Calculated properties

Task: estimate the py-sc-fermi, on r2SCAN's energies with HSE06's band edges result for ZnBeGe2As4 in #7 (remark: or more).
Answer: log10 of the dissolved acceptor concentration in cm⁻³ 20.8